Crystal  Symmetry  Theory  Result
BaNp2F8  C2/m  r2SCAN+U  net spin moment 0.00 μB per atom
Ag2InSn  P4/mmm  r2SCAN  PDOS(EF) of silver 4d orbitals per eV per atom of Ag 0.050; PDOS(EF) of indium 5s orbitals per eV per atom of In 0.15; PDOS(EF) of indium 5p orbitals per eV per atom of In 0.33; PDOS(EF) of tin 5s orbitals per eV per atom of Sn 0.090; PDOS(EF) of tin 5p orbitals per eV per atom of Sn 0.41